{"compound": "a-In-Ga-O (cation ratio In:Ga = 1:5)", "system": "O atom (bonded to 3 Ga; 3.14 Å from the defect) at an O vacancy (charge +2; the missing O was bonded to 1 In and 3 Ga; nearest metals In at 2.0 Å, Ga at 2.2 Å, Ga at 2.4 Å, Ga at 2.8 Å and Ga at 3.3 Å)", "method": "r2SCAN", "remark": "not checked against measurements; a learned potential made the glass; includes a lasting rearrangement of the glass; without the cell's charged background, about 0.2 eV higher per unit of positive charge; with the core hole its sign may differ", "initial-state O 1s binding-energy shift (relative to its element's mean in the defect-free film) [eV]": 0.30, "initial-state O 1s binding-energy shift (relative to the same atom without the defect) [eV]": -0.04}
{"compound": "amorphous In-Ga-Zn oxide (In:Ga:Zn = 1:1:2)", "system": "O atom (bonded to 4 Zn; 3.31 Å from the defect) at an O vacancy holding one H (charge -1; as H on metal; the missing O was bonded to 2 In and 2 Zn; nearest metals Zn at 1.6 Å, In at 1.9 Å, Zn at 2.3 Å, In at 2.8 Å and Zn at 3.5 Å)", "method": "r2SCAN", "remark": "not checked against measurements; a learned potential made the glass; metals trap two of the electrons, and in HSE06 such forms are almost never as stable as charge +1; without the cell's charged background, about 0.2 eV higher per unit of positive charge; with the core hole its sign may differ", "initial-state O 1s binding-energy shift (relative to its element's mean in the defect-free film) [eV]": -0.09, "initial-state O 1s binding-energy shift (relative to the same atom without the defect) [eV]": -0.18}
{"compound": "amorphous InGaZnO4", "system": "O atom (bonded to 2 In, 1 Ga and 1 Zn; 3.16 Å from the defect) (the higher in shift of 2 such) at an O vacancy holding one H (charge -1; as H on metal; the missing O was bonded to 1 Ga and 3 Zn; nearest metals Zn at 1.8 Å, Zn at 1.9 Å, Zn at 2.0 Å, Ga at 3.0 Å and In at 3.3 Å)", "method": "r2SCAN", "remark": "not checked against measurements; a learned potential made the glass; it may ionize in a larger cell; metals trap two of the electrons, and in HSE06 such forms are almost never as stable as charge +1; without the cell's charged background, about 0.2 eV higher per unit of positive charge; with the core hole its sign may differ", "initial-state O 1s binding-energy shift (relative to its element's mean in the defect-free film) [eV]": 0.03, "initial-state O 1s binding-energy shift (relative to the same atom without the defect) [eV]": -0.09}
{"compound": "non-crystalline In–Ga–Zn oxide with [In]:[Ga]:[Zn] = 2:2:1", "system": "O atom (bonded to 2 Ga and 1 Zn; 2.83 Å from the defect) at interstitial H (charge +1; as a hydroxyl; nearest metals Ga at 2.4 Å, In at 2.5 Å, Zn at 2.8 Å, Ga at 2.9 Å and In at 3.4 Å)", "method": "r2SCAN", "remark": "not checked against measurements; a learned potential made the glass; without the cell's charged background, about 0.2 eV higher per unit of positive charge; with the core hole its sign may differ", "initial-state O 1s binding-energy shift (relative to its element's mean in the defect-free film) [eV]": 0.14, "initial-state O 1s binding-energy shift (relative to the same atom without the defect) [eV]": 0.05}
{"compound": "amorphous In-Zn oxide (In:Zn = 1:1)", "system": "O atom (of a hydroxyl; neighbours Zn at 2.17 Å (which has 5 O), In at 2.28 Å (6 O), In at 2.30 Å (6 O); H at 0.972 Å; 0.97 Å from the defect) at interstitial H (charge -1; as a hydroxyl; nearest metals In at 2.3 Å, In at 2.7 Å, Zn at 2.8 Å, In at 2.8 Å and Zn at 3.0 Å)", "method": "r2SCAN", "remark": "not checked against measurements; a learned potential made the glass; it may ionize in a larger cell; metals trap two of the electrons, and in HSE06 such forms are almost never as stable as charge +1; includes a lasting rearrangement of the glass; without the cell's charged background, about 0.2 eV higher per unit of positive charge; with the core hole its sign may differ", "initial-state O 1s binding-energy shift (relative to its element's mean in the defect-free film) [eV]": 0.74, "initial-state O 1s binding-energy shift (relative to the same atom without the defect) [eV]": 0.91}
{"compound": "a-In-Ga-O (cation ratio In:Ga = 1:1)", "system": "O atom (bonded to 2 In and 1 Ga; 2.93 Å from the defect) at an O vacancy holding two H (charge 0; as two H on metals; the missing O was bonded to 1 In and 2 Ga; nearest metals Ga at 1.9 Å, Ga at 2.0 Å, In at 2.2 Å, In at 3.2 Å and Ga at 3.2 Å)", "method": "r2SCAN", "remark": "not checked against measurements; a learned potential made the glass; with the core hole its sign may differ", "initial-state O 1s binding-energy shift (relative to its element's mean in the defect-free film) [eV]": -0.34, "initial-state O 1s binding-energy shift (relative to the same atom without the defect) [eV]": 0.10}
{"compound": "non-crystalline In–Ga–Zn oxide with [In]:[Ga]:[Zn] = 4:1:1", "system": "O atom (bonded to 3 In and 1 Ga; 3.41 Å from the defect) at interstitial H (charge -1; as H on metal; nearest metals In at 1.8 Å, In at 2.0 Å, In at 2.4 Å, In at 3.2 Å and In at 3.6 Å)", "method": "r2SCAN", "remark": "not checked against measurements; a learned potential made the glass; the structure isn't a minimum in HSE06; usually not the lowest form at this charge; includes a lasting rearrangement of the glass; without the cell's charged background, about 0.2 eV higher per unit of positive charge; with the core hole its sign may differ", "initial-state O 1s binding-energy shift (relative to its element's mean in the defect-free film) [eV]": 0.04, "initial-state O 1s binding-energy shift (relative to the same atom without the defect) [eV]": -0.13}
{"compound": "non-crystalline In–Ga–Zn oxide with [In]:[Ga]:[Zn] = 1:1:4", "system": "O atom (bonded to 1 In and 3 Zn; 3.25 Å from the defect) at an O vacancy holding one H (charge +1; as H on metal; the missing O was bonded to 4 Zn; nearest metals Zn at 1.9 Å, Zn at 2.1 Å, Zn at 2.4 Å, Zn at 2.8 Å and Zn at 2.9 Å)", "method": "r2SCAN", "remark": "not checked against measurements; a learned potential made the glass; without the cell's charged background, about 0.2 eV higher per unit of positive charge; with the core hole its sign may differ", "initial-state O 1s binding-energy shift (relative to its element's mean in the defect-free film) [eV]": 0.15, "initial-state O 1s binding-energy shift (relative to the same atom without the defect) [eV]": -0.03}